Mo (#229), [111] tensile test at a constant confining pressure of 4 GPa, other stresses relaxed, stress and strain measured from the hydrostatically compressed state; r2SCAN; distance between the Mo-Mo neighbours that the load stretches most (at 0% tensile strain): 2.716 Å; distance between the Mo-Mo neighbours that the load stretches most (at 1% tensile strain): 2.743 Å; distance between the Mo-Mo neighbours that the load stretches most (at 2.5% tensile strain): 2.784 Å; distance between the Mo-Mo neighbours that the load stretches most (at 5% tensile strain): 2.852 Å; distance between the Mo-Mo neighbours that the load stretches most (at 7.5% tensile strain): 2.920 Å; distance between the Mo-Mo neighbours that the load stretches most (at 10% tensile strain): 2.988 Å